Calculated properties

With r2SCAN meta-GGA, we obtain for Zr2AgNi3In2 (P-4m2) a volume per atom of 16.4 Å^3/atom.

Calculations on InZnPSe (R3m) with N12 yield a volume per atom of 23.9 Å^3/atom.